Calculations on an inhibitor layer of butylamine (bound by BuNH2 + OH* → C4H10N* + H2O) on methylated a-SiO2 slab modeling SiOCH, bearing 2.8 Si-CH3 groups and 1.4 OH groups per nm² (1.45 nm² cell) with ωB97M-V//r2SCAN+rVV10 (remark: r2SCAN+rVV10 missed its lab check on layers' densities and losses; another form might fill its gaps; one patch of a glass that a learned potential made; the slab may have a lower form; this layer may not form) yield a saturation coverage (until sites run out or further molecules gain over 0.6 eV less than the first) of 0.7 molecules per nm².

Calculations on an inhibitor layer of (3-aminopropyl)triethoxysilane (bound by APTES → SiC9H22NO3* + ½ H2) on bare Ru(0001) (1.57 nm² cell) with optB88-vdW//r2SCAN+rVV10 (remark: r2SCAN+rVV10 missed its lab check on layers' densities and losses) yield a saturation coverage (until sites run out or further molecules gain over 2.0 eV less than the first) of 1.3 molecules per nm².

With rev-vdW-DF2//r2SCAN+rVV10, we obtain for an inhibitor layer of (dimethylamino)trimethylsilane (bound by SiMe3(NMe2) + H* → SiC3H9* + C2H7N) on β-Si3N4(0001) with 6.0 OH and 6.0 NH per nm² (1.50 nm² cell) (remark: r2SCAN+rVV10 missed its lab check on layers' densities and losses; the slab has a lower form) a saturation coverage (until sites run out or further molecules gain over 0.5 eV less than the first) of 2.0 molecules per nm².

With rev-vdW-DF2//r2SCAN+rVV10, we obtain for an inhibitor layer of butanethiol (bound by BuSH → C4H9S* + H*) on bare a-HfO2 (1.19 nm² cell) (remark: r2SCAN+rVV10 missed its lab check on layers' densities and losses; one more molecule would fit; one patch of a glass that a learned potential made) a saturation coverage (until sites run out or further molecules gain over 0.5 eV less than the first) of 1.7 molecules per nm².

Calculations on an inhibitor layer of 1,2,4-triazole (bound by triazole → C2H3N3*) on bare Mo(110) (1.54 nm² cell) with RPBE//r2SCAN+rVV10 (remark: r2SCAN+rVV10 missed its lab check on layers' densities and losses) yield a saturation coverage (until sites run out or further molecules gain over 2.0 eV less than the first) of 2.6 molecules per nm².

Calculations on an inhibitor layer of butylamine (bound by BuNH2 → C4H10N* + ½ H2) on bare copper(111) (1.48 nm² cell) with optB88-vdW//r2SCAN+rVV10 (remark: r2SCAN+rVV10 missed its lab check on layers' densities and losses; the full layer is unfavourable at 200 °C and 100 Pa) yield a saturation coverage (until sites run out or further molecules gain over 0.5 eV less than the first) of 6.1 molecules per nm².

With RPBE//r2SCAN+rVV10, we obtain for an inhibitor layer of butanethiol (bound by BuSH → C4H9S* + H*) on bare TiC(100) (1.21 nm² cell) (remark: r2SCAN+rVV10 missed its lab check on layers' densities and losses) a saturation coverage (until sites run out or further molecules gain over 0.5 eV less than the first) of 1.6 molecules per nm².

Calculations on an inhibitor layer of (dimethylamino)dimethyl(3,3,3-trifluoropropyl)silane (bound by SiMe2(C2H4CF3)(NMe2) + H* → SiC5H10F3* + C2H7N) on amorphous Al2O3 with 7.2 OH per 100 Å² of surface (1.11 nm² cell) with optB88-vdW//r2SCAN+rVV10 (remark: r2SCAN+rVV10 missed its lab check on layers' densities and losses; one patch of a glass that a learned potential made; the slab has a lower form) yield a saturation coverage (until sites run out or further molecules gain over 0.5 eV less than the first) of 2.7 molecules per nm².

Calculations on an inhibitor layer of butanethiol (bound by BuSH → C4H9S* + ½ H2) on pristine TiN(100) (1.78 nm² cell) with rev-vdW-DF2//r2SCAN+rVV10 (remark: r2SCAN+rVV10 missed its lab check on layers' densities and losses; its electronic state is in doubt) yield a saturation coverage (until sites run out or further molecules gain over 0.7 eV less than the first) of 5.6 molecules per nm².

Calculations on an inhibitor layer of 3-hexyne (bound by hexyne + H* → C6H11*) on Si(100)-(2×1), with one H on each dimer atom (1.18 nm² cell) with rev-vdW-DF2//r2SCAN+rVV10 (remark: r2SCAN+rVV10 missed its lab check on layers' densities and losses; this layer may not form) yield a saturation coverage (until sites run out or further molecules gain over 0.5 eV less than the first) of 3.4 molecules per nm².

Calculations on an inhibitor layer of ethanol (bound by EtOH → C2H5O* + ½ H2) on bare tungsten(110) (1.48 nm² cell) with optB88-vdW//r2SCAN+rVV10 (remark: r2SCAN+rVV10 missed its lab check on layers' densities and losses) yield a saturation coverage (until sites run out or further molecules gain over 1.2 eV less than the first) of 6.7 molecules per nm².

Calculations on an inhibitor layer of aniline (bound by aniline + OH* → C6H6N* + H2O) on hydroxylated monoclinic ZrO2(-111), with 4.5 bridging OH per nm² (1.33 nm² cell) with HSE06-D3(BJ)//r2SCAN+rVV10 (remark: r2SCAN+rVV10 missed its lab check on layers' densities and losses) yield a saturation coverage (until sites run out or further molecules gain over 0.5 eV less than the first) of 2.3 molecules per nm².

With optB88-vdW//r2SCAN+rVV10, we obtain for an inhibitor layer of acetic acid (bound by AcOH + OH* → C2H3O2* + H2O) on amorphous Ta2O5 with 4.7 OH per 100 Å² of surface (1.27 nm² cell) (remark: r2SCAN+rVV10 missed its lab check on layers' densities and losses; one patch of a glass that a learned potential made; the slab has a lower form) a saturation coverage (until sites run out or further molecules gain over 0.9 eV less than the first) of 3.9 molecules per nm².

Calculations on an inhibitor layer of (dimethylamino)trimethylsilane (bound by SiMe3(NMe2) + H* → SiC3H9* + C2H7N) on OH-terminated disordered RuO2 layer on Ru(0001) at 3.8 OH/nm², modelling native ruthenium oxide (1.57 nm² cell) with optB88-vdW//r2SCAN+rVV10 (remark: r2SCAN+rVV10 missed its lab check on layers' densities and losses; its electronic state is in doubt; one patch of a glass that a learned potential made) yield a saturation coverage (until sites run out or further molecules gain over 0.7 eV less than the first) of 2.5 molecules per nm².

Calculations on an inhibitor layer of bis(dimethylamino)dimethylsilane (bound by SiMe2(NMe2)2 + H* → SiC4H12N* + C2H7N) on amorphous TiO2 with 4.1 OH per 100 Å² of surface (1.46 nm² cell) with HSE06-D3(BJ)//r2SCAN+rVV10 (remark: r2SCAN+rVV10 missed its lab check on layers' densities and losses; one patch of a glass that a learned potential made) yield a saturation coverage (until sites run out or further molecules gain over 0.6 eV less than the first) of 2.0 molecules per nm².

Calculations on an inhibitor layer of acetylacetone (enol) (bound by Hacac → C5H7O2* + H*) on bare C54-TiSi2(001) (1.57 nm² cell) with RPBE//r2SCAN+rVV10 (remark: r2SCAN+rVV10 missed its lab check on layers' densities and losses; the slab has a lower form) yield a saturation coverage (until sites run out or further molecules gain over 1.7 eV less than the first) of 2.6 molecules per nm².

Calculations on an inhibitor layer of (dimethylamino)trimethylsilane (bound by SiMe3(NMe2) + H* → SiC3H9* + C2H7N) on wurtzite ZnO(0001) surface hydroxylated with 5.6 OH/nm² at bridging sites (1.44 nm² cell) with r2SCAN+rVV10 (remark: this method missed its lab check on layers' densities and losses; this layer may not form) yield a saturation coverage (until sites run out or further molecules gain over 0.5 eV less than the first) of 2.8 molecules per nm².

Calculations on an inhibitor layer of butanal (bound by butanal → C4H7O* + ½ H2) on bare platinum(111) (1.67 nm² cell) with RPBE//r2SCAN+rVV10 (remark: r2SCAN+rVV10 missed its lab check on layers' densities and losses) yield a saturation coverage (until sites run out or further molecules gain over 0.9 eV less than the first) of 4.2 molecules per nm².